First-principles data

| Crystal | Symmetry | Case | Theory | Remark | Result |
|---|---|---|---|---|---|
| Pd2Pt9Ti | P4/mmm, tetragonal | neutral Pt monovacancy (V_{Pt}) (site 1 of 4), 24-atom cell, μi = μi(pure element) | BEEF-vdW | doubtful: it includes the strain energy of another functional's geometry | ΔEf 1.17 eV |
| B2Ir | Pmmn, orthorhombic | - | TM | - | E_form -0.09 eV per atom |
| CaMg4Au2 | P42/mnm | Na substituting for Ca, 1 in 4 | hybrid DFT (HSE06) | - | density of electronic states g(E) within roughly 0.4 eV on either side of the Fermi level 0.322 states/eV per atom |
| HgKSe | C2/m, monoclinic | (001) face, film 21.7 angstroms in thickness | rSCAN | doubtful: it includes the strain energy of another functional's geometry | specific surface energy 0.16 J/m2 |
| Na4O5U | I4/m, tetragonal | - | hybrid DFT (HSE06) | - | calculated largest energy gap near the Fermi level 4.143 eV; calculated HOMO-LUMO energy gap ΔEHL 4.143 eV |
| ZrNb3C2N2 | P4/mmm | - | DFT (PBEsol) | - | density of electronic states g(E) within roughly 0.2 eV on either side of the Fermi level 0.392 states/eV per atom; Voigt–Reuss–Hill shear modulus 186.2 GPa; Young's modulus (Voigt–Reuss–Hill average) 464.3 GPa; elastic modulus C11 546.7 GPa; elastic modulus C12 270.8 GPa; elastic modulus C13 125.9 GPa |
| FeNb8 | Fmmm, orthorhombic | (010) face, film 9.7 angstroms in thickness | DFT (r2SCAN) | - | calculated band gap Eg 0.00 eV |
| cubic perovskite CuF3K | - | - | MVS | - | density of electronic states g(E) within roughly 0.4 eV on either side of the Fermi level 0.350 states/eV per atom |
| FeMn2 | C2/m, monoclinic | (100) face, film 4.3 angstroms in thickness | HISS | - | density of electronic states g(E) within roughly 0.2 eV on either side of the Fermi level 0.558 states/eV per atom |
| ordered Li3AcAs0.5P1.5 | Cm, monoclinic | - | PET-OMat-S (machine-learned potential) | - | polycrystalline transverse sound velocity 2.822 km s⁻¹; Debye temperature from elastic constants 345.5 K |
| PdTa3 | Cmmm, orthorhombic | (100) face, film 3.4 angstroms in thickness | PET-OMat-S (machine-learned potential) | - | specific surface energy 2.45 J/m2 |
| Ba6MoW3O18 | R3 | - | DFT (PBEsol) | - | energy of mixing ΔE_mix (reference states: Ba3W2O9 and Ba3Mo2O9, both in space group R-3c) -0.523 meV atom⁻¹; harmonic mean of the directional hole effective masses 4.355 m_0 |
| AgAu2CuSn2 | Immm, orthorhombic | - | DFT (LDA) | doubtful: it includes the strain energy of another functional's geometry | E_form -0.10 eV per atom |
| CoCu8FePt6 | P-1, triclinic | - | EAM (force field) | - | Voigt–Reuss–Hill shear modulus 47.39 GPa; Young's modulus (Voigt–Reuss–Hill average) 130.3 GPa; maximum zone-centre phonon frequency ω_max of the modelled cell 272.4 1/cm; energy of mixing ΔE_mix (reference states: CoPt3Cu4 and FePt3Cu4, both in space group C2/m) -0.654 meV atom⁻¹; ν_VRH 0.374; polycrystalline P-wave velocity 3.961 km s⁻¹ |
| HfSe3 | P21/m, monoclinic | - | r2SCAN+D3(BJ) | - | K0 39 GPa |
| ordered GaTe0.5Se0.5 | Pnma, orthorhombic | 2D sheet, 2-layer | PET-OMat-S+D3(BJ) (machine-learned potential) | - | energy of cleavage 0.29 J/m2 |
| HLi3O4Te | P21/m, monoclinic | neutral Te monovacancy (V_{Te}), 36-atom supercell | DD-r2SCANH | - | calculated largest energy gap near the Fermi level 5.432 eV; calculated HOMO-LUMO energy gap ΔEHL 5.432 eV; total spin magnetic moment of the cell 2 μB; max. atomic spin moment ms 0.834 μB |
| ordered Ge0.75Si0.25 | R-3, rhombohedral | neutral Ge self-interstitial (Ge_{i}), 64-atom cell, Si-rich growth conditions | DFT (PBEsol) | doubtful: the cell, or its vacuum, may be too small for this result | ΔEf 2.27 eV |
| Ag2GeTe3 | Cc, monoclinic | - | DFT (PBEsol) | - | cell volume per atom 30.2 Å^3/atom |
| Al6AsGaP6 | R3m, rhombohedral | neutral P monovacancy (V_{P}) (site 2 of 6), 42-atom cell, μi = μi(pure element) | r2SCAN+D4 | doubtful: it includes the strain energy of another functional's geometry | ΔEf 4.17 eV |
| AgAuCuIn3 | C2/m, monoclinic | - | DFT (r2SCAN) | - | cell volume per atom 19.9 Å^3/atom |
| AuCu2Pd2 | Cmcm, orthorhombic | - | r2SCAN+D3(BJ) | - | E_form -0.13 eV per atom |
| Co2Fe | R3m, rhombohedral | neutral antisite Co on the Fe sublattice (Co_{Fe}) (6-fold site), 24-atom supercell | PBEsol+DMFT | - | maximum dynamically screened moment of a d shell in the paramagnetic state 2.437 μB; maximum instantaneous local moment of a d shell 2.727 μB |
| Pd2Y3 | P4/mbm, tetragonal | (100) face, film 7.7 angstroms in thickness | optB88-vdW | doubtful: it includes the strain energy of another functional's geometry | specific surface energy 1.35 J/m2 |
| N3WY | Cmcm, orthorhombic | (001) face, film 6.0 angstroms in thickness | r2SCAN+rVV10+SOC | - | CBM depth below vacuum 4.10 eV |
| InIr2Sc4 | R-3m, rhombohedral | Pd replacing Ir (Pd_{Ir}), 1-in-8 replacement | DFT (r2SCAN) | - | cell length a 4.672 Å; length of lattice vector c 22.30 Å; average of the 11 shortest interatomic distances from the doping site 2.999 Å; lattice volume change on a per-atom basis 0.674 % |
| ordered ZnS0.375Te0.625 | Pm, monoclinic | Cu replacing Zn (Cu_{Zn}) (site 6 of 8), 1-in-16 replacement | DFT (PBEsol) | - | ΔE_sub 0.89 eV |
| ordered Ba0.5Sr0.25Ca0.25Se | P2/m, monoclinic | neutral Se monovacancy (V_{Se}) (next to 3 Ba, 1 Ca and 2 Sr), 32-atom supercell | r2SCAN+D3(BJ) | doubtful | total spin magnetic moment of the cell 0.500 μB; max. atomic spin moment ms 0.019 μB |
| HfN6Ti3Zr2 | P2/m, monoclinic | neutral Ti monovacancy (V_{Ti}) (site 1 of 2), 24-atom cell, μi = μi(pure element) | hybrid DFT (HSE06) | doubtful: it includes the strain energy of another functional's geometry | ΔEf 2.05 eV |
| Fe7Ta6 | R-3m, rhombohedral | (10-11) face, film 4.1 angstroms in thickness | DFT (r2SCAN) | - | specific surface energy 3.02 J/m2 |
| CaCd2P3Sr | Cm, monoclinic | - | hybrid DFT (HSE06) | - | energy of mixing ΔE_mix (reference states: Sr2Cd2P3 and Ca2Cd2P3, both in space group C2/m) 6.352 meV atom⁻¹ |
| rocksalt MgSe | - | Re replacing Mg (Re_{Mg}), 1-in-16 replacement | DFT (PBEsol) | - | total spin magnetic moment of the cell 0.998 μB; max. atomic spin moment ms 0.803 μB |